{"formula": "Li₂Pt₃SN₈", "sg": "R3̄m, #166", "xc": "RPBE", "remark": "doubtful: it includes the strain energy of another functional's geometry", "ΔEf [eV/atom]": 0.82}
{"formula": "InGa4P5", "sg": "R3m", "xc": "LDA", "remark": "doubtful: it includes the strain energy of another functional's geometry", "ΔEf [eV/atom]": -0.34}
{"formula": "NbW3S5Se3", "sg": "Cm", "xc": "PBE", "remark": "doubtful: it includes the strain energy of another functional's geometry", "ΔEf [eV/atom]": -0.78}
{"formula": "RbAsF6", "sg": "R-3", "xc": "LAK", "remark": "doubtful: it includes the strain energy of another functional's geometry", "ΔEf [eV/atom]": -2.68}
{"formula": "In₄TeSeS₂", "sg": "P3m1, #156", "xc": "PBE+D3(BJ)", "ΔEf [eV/atom]": -0.46}
{"formula": "InGaS2", "sg": "P3m1", "case": "sheet, 1 layer", "xc": "MACE-MPA-0+D3(BJ) (machine-learned potential)", "ΔEf [eV/atom]": -0.58}
{"formula": "Mo₃S₄Se₂", "sg": "Cm, #8", "xc": "MACE-MPA-0+D3(BJ) (machine-learned potential)", "ΔEf [eV/atom]": -0.89}
{"formula": "PtNiSi", "sg": "I4̄m2, #119", "xc": "PW91", "remark": "doubtful: it includes the strain energy of another functional's geometry", "ΔEf [eV/atom]": -0.58}
{"formula": "Bi₆Te₅Se", "sg": "P3m1, #156", "xc": "r2SCAN+D3(BJ)", "remark": "doubtful: it includes the strain energy of another functional's geometry", "ΔEf [eV/atom]": -0.24}
{"formula": "BAs", "sg": "P63/mmc", "case": "sheet, 1 layer", "xc": "r2SCAN+rVV10", "ΔEf [eV/atom]": 0.40}
{"formula": "NbCo₃", "sg": "P6₃/mmc, #194", "xc": "PBEsol", "remark": "doubtful: it includes the strain energy of another functional's geometry", "ΔEf [eV/atom]": -0.17, "experiment": "NbCo3 (phase not stated): formation enthalpy = -14.1 kcal/mol, or -0.153 eV/atom (298 K)"}
{"formula": "Ta₂O₅", "sg": "Pbam, #55", "xc": "SevenNet-0 (machine-learned potential)", "ΔEf [eV/atom]": -2.82, "experiment": "Ta2O5 (phase not stated): formation enthalpy = -2047 kJ/mol (298 K)"}